Computed values

[rev-vdW-DF2] Ti(HI)NI3(ads) on TiN(100) with N/Ti termination: Ti–N bond distance in the adsorbate = 1.75 angstrom